First-principles data

Within r²SCAN, BaPd2P4 (100) in I4/mmm (13.6 Å film) is found to have an average nearest-neighbour interatomic distance of 2.387 Å, a slab thickness d between the centres of the outermost atoms of 13.41 Å and a shortest interatomic distance of 2.173 Å. SrGa2Al (110) in Pnma (9.1 Å film) was studied in r²SCAN, where its average nearest-neighbour interatomic distance equals 2.710 Å, its slab thickness d between the centres of the outermost atoms equals 8.599 Å and its shortest interatomic distance equals 2.473 Å. Hf3MnN (110) in Cmcm (12.4 Å film) was studied in r²SCAN (remark: doubtful), where its average nearest-neighbour interatomic distance equals 2.292 Å, its slab thickness d between the centres of the outermost atoms equals 11.68 Å and its shortest interatomic distance equals 2.103 Å. The (010) surface of Sr3RuC4 in C2/m (3.7 Å film) was studied in r²SCAN, where its average nearest-neighbour interatomic distance equals 1.862 Å, its slab thickness d between the centres of the outermost atoms equals 4.431 Å and its shortest interatomic distance equals 1.281 Å. CaBi2O4 (010) in C2/m (8.8 Å film) was studied in HSE06, where its average nearest-neighbour interatomic distance equals 2.110 Å, its slab thickness d between the centres of the outermost atoms equals 6.716 Å and its shortest interatomic distance equals 2.013 Å. A (101) film of Pt3Ga (about 9 Å thick, with Co for the outermost Pt) was studied in GGA-PBEsol, where its average nearest-neighbour interatomic distance equals 2.511 Å, its z_max − z_min of the atomic positions equals 6.738 Å and its substituent–host NN distance in the slab equals 2.525 Å. Li2RuSnO6 (100) in Pnn2 (4.9 Å film) was studied in r²SCAN, where its average nearest-neighbour interatomic distance equals 1.884 Å, its slab thickness d between the centres of the outermost atoms equals 4.856 Å and its shortest interatomic distance equals 1.676 Å. Mg2ZrRh (110) in P4mm (4.6 Å film) was studied in r²SCAN, where its average nearest-neighbour interatomic distance equals 2.698 Å, its slab thickness d between the centres of the outermost atoms equals 2.334 Å and its shortest interatomic distance equals 2.499 Å.